DFT results

| compound | symmetry | system | method | remark | result |
|---|---|---|---|---|---|
| CuV₃O₈ | P-1, triclinic | temperature: 300 | r2SCAN meta-GGA | - | largest eigenvalue of κ_lat (r2SCAN, phonon BTE, T = 300 K) 5.69 W/(m·K); direction-averaged phonon thermal conductivity of the isotopically pure crystal at room temperature from the Boltzmann transport equation with r2SCAN 3.44 W/(m·K); four-phonon contribution to the total scattering rate of heat-carrying phonons at room temperature (BTE, r2SCAN) 15.3 %; Λ at κ_cum/κ_L = 0.5 (r2SCAN phonon BTE, 300 K) 7.1 nm; κ_ph,a (300 K, r2SCAN BTE) 2.26 W/(m·K); lattice thermal cond. κ_latt ∥ b (T = 300 K, r2SCAN, Boltzmann eq.) 5.68 W/(m·K) |
| BaCuScS₃ | Cmcm, orthorhombic | - | r2SCAN meta-GGA | - | largest eigenvalue of κ_lat (r2SCAN, phonon BTE, T = 300 K) 4.31 W/(m·K) |
| CuZn₂GaTe₄ | I-4, tetragonal | temperature: 300 | r2SCAN meta-GGA | - | largest eigenvalue of κ_lat (r2SCAN, phonon BTE, T = 300 K) 12.51 W/(m·K); direction-averaged phonon thermal conductivity of the isotopically pure crystal at room temperature from the Boltzmann transport equation with r2SCAN 12.37 W/(m·K); four-phonon contribution to the total scattering rate of heat-carrying phonons at room temperature (BTE, r2SCAN) 15.7 %; Λ at κ_cum/κ_L = 0.5 (r2SCAN phonon BTE, 300 K) 179.8 nm; κ_ph,a (300 K, r2SCAN BTE) 12.51 W/(m·K); lattice thermal cond. κ_latt ∥ b (T = 300 K, r2SCAN, Boltzmann eq.) 12.51 W/(m·K) |
| MnAlAsSe | Pmm2, orthorhombic | temperature: 300 | r2SCAN meta-GGA | without scattering by spins | largest eigenvalue of κ_lat (r2SCAN, phonon BTE, T = 300 K) 11.49 W/(m·K); direction-averaged phonon thermal conductivity of the isotopically pure crystal at room temperature from the Boltzmann transport equation with r2SCAN 8.43 W/(m·K); κ_ph,a (300 K, r2SCAN BTE) 11.49 W/(m·K); lattice thermal cond. κ_latt ∥ b (T = 300 K, r2SCAN, Boltzmann eq.) 4.87 W/(m·K); phonon thermal conductivity along the c axis at room temperature from r2SCAN Boltzmann transport calculations 8.72 W/(m·K) |